Simulation summary

Q: What does PBEsol give for hexagonal CuScMg (space group #189) (on the lattice of MgScRh)?
A: The density of states within about 0.2 eV of the Fermi level is 0.947 states/eV per atom.